Simulation summary

* InGaZnO4 (P2/m, #10), silicon-vacancy pair (SiGa–VO), with its cations ordered, on the O site with 1 Ga + 3 In neighbours at a mean 2.15 Å, net spin 0 μB at charge +3 and 1 μB at charge +2: HISS (remark: one charge is never the lowest (negative U); the pair isn't bound at some charges; this method missed its lab check) (3+/2+) defect level above the top of the valence band 3.52 eV, (3+/2+) defect level below the bottom of the conduction band 0.52 eV
* ZrBr2 (R-3): RPBE//rev-vdW-DF2 (remark: has imaginary modes; open d shells are described poorly without a U; only collinear orders in a small cell were searched) net magnetic moment per f.u. 0.33 μB, largest atomic magnetic moment 0.30 μB
* the reaction Ru(acac)3* → Ru(CH3C(O)CHC(CH2)O)(acac)2* + H* on Ru(0001), acac: acetylacetonate: optB88-vdW//rev-vdW-DF2 (remark: the same calculation in rev-vdW-DF2 missed its lab check; an adsorbed state has a lower form, perhaps behind a barrier) ETS − EIS, with the adsorbed reactant as initial state 0.19 eV
* gaseous CdI2, name: cadmium diiodide: ωB97X-D3(BJ) Hirshfeld charge of the cadmium atom 0.48 e, Hirshfeld (stockholder) charge of each I atom -0.24 e
* glassy SiO2, one N2 molecule: rev-vdW-DF2 on r2SCAN+rVV10 geometries (remark: not checked against measurements; a learned potential made the glass) energy barrier for permeation from the gas phase to the highest saddle point on the most favourable path through the glass, median across 5 simulation cells 0.91 eV, diffusion energy barrier ΔE_diff (top of the easiest pathway through the glass, with the lowest-energy site as zero), median value for 5 cells 1.14 eV
* the gas-phase abstraction IrCl3 + SiH3 → IrCl2 + SiH3Cl: ωB97X-D3(BJ) Hirshfeld charge of Ir in the first product 0.27 e, Si–Cl internuclear separation for the new bond in the second-listed product 2.05 Å, Mayer bond order of the new Si-Cl bond in the second product 1.13, Hirshfeld charge at the Si center of the second product 0.34 e
* Mo-substitutional Zr in freestanding ML 2H-MoS2: hybrid DFT (HSE06) favoured charge state q for EF in the middle of the gap -1 e, highest stable charge state 0.00 e, most negative stable charge state -2 e
* initially bare Pt(111), after adsorbing 5.0 Br per nm², removal of one surface atom as PtBr4(g), 0.80 nm² cell: RPBE//r2SCAN+rVV10 (remark: not checked against measurements; an upper bound; r2SCAN+rVV10's magnetism here may be an artefact) removal energy at the easiest site found, with any ligands taken from the surface 3.96 eV
* Os2Al3 (I4/mmm, #139), substitutional O (O_Os) in the off-centre configuration: PBEsol + defect scattering theory (remark: not checked against measurements; spin-orbit coupling would change it) orientationally averaged specific residual resistivity (dilute limit) 47.3 μΩ cm per at.%
* substrate-free Hf0.5Zr0.5O2 film with a thickness of 8 cation layers, cut parallel to the (011) plane of the polar Pca21 crystal, polar axis c, Hf and Zr in alternate planes, with 2 H2O taken up on each face and 1 × (H⁺ taken off on the positive face and H⁺ added on the negative face) per 37 Å² cell: one-shot HSE06 on r2SCAN+rVV10 orbitals and geometries (remark: not checked against measurements) surface formation energy (mean of both faces, relative to the crystal and free H2O at 0 K) 0.28 J m-2, energy measured from the monoclinic (P21/c) bulk and a reservoir of free H2O at 0 K 146.4 meV per cation, parent bulk phase energy with the monoclinic (P21/c) bulk set to zero 66.1 meV per cation
* Ir(111) with one fcc-bound O atom per four top-layer Ir atoms (2×2 periodicity), C atom (bonded to H, O and 2 C) of intact adsorbed AlMe2(OiPr), coverage 0.98 per nm²: r2SCAN ΔSCF on r2SCAN+rVV10 geometries (remark: its lab check passed, but had no case like this; at best metastable, as a reacted form is lower) Fermi-referenced C 1s XPS binding energy calibrated to a single measured peak 285.19 eV
* amorphous InZnO_x (In/Zn = 5/1), In atom (bonded to 5 O; 3.39 Å from the defect) at an O vacancy (charge +2; the missing O was bonded to 3 In and 1 Zn; nearest metals Zn at 2.5 Å, In at 2.6 Å, In at 2.7 Å, In at 2.7 Å and In at 3.0 Å): DFT (r2SCAN) (remark: such values missed their lab check, which had only other elements; a learned potential made the glass) ¹¹⁵In NMR quadrupolar coupling parameter C_Q -248 MHz, asymmetry parameter η of the electric field gradient tensor 0.83
* rutile SnO2, fluorine interstitial (F(i)), in the lowest form on its migration path: DFT (PBEsol) (remark: a rival form or path lies close; not checked against measurements) V_rel (q = +1, EF = VBM) 6.4 Å³, V_rel (q = +1, EF = CBM) 15.0 Å³
* pyridine adsorbed on a free monolayer of WS2, coverage 0.72 per nm², intact: ωB97M-V//r2SCAN+rVV10 (remark: not checked against measurements) adsorption energy E_ads (negative = exothermic) -0.58 eV
* 4H-SiC (P63mc), B on C's site next to interstitial C, 4H polytype, charge 0, spin 1/2, on the quasi-cubic site of C, about Cs symmetry, nucleus: C with 4 Si at 1.88 to 1.91 Å, 2.99 Å from the atom with the most spin: r2SCAN on HSE06 geometries (remark: this charge is never the stable one) net spin within the atom's Voronoi cell 0.009 electrons
* adsorbed SiH3N(C(CH3)(NCH(CH3)2))(CH(CH3)2) species on CoSi2(111) terminated at its Si layer: rev-vdW-DF2 (remark: this method missed its lab check on binding energies) adsorption Gibbs free energy ΔG_ads(T, p) at T = 200 °C and p = 10 Pa, harmonic approximation 0.54 eV, adsorption Gibbs free energy ΔG_ads(T, p) at T = 300 °C and p = 10 Pa, harmonic approximation 0.84 eV, adsorption Gibbs free energy ΔG_ads(T, p) at T = 400 °C and p = 10 Pa, harmonic approximation 1.14 eV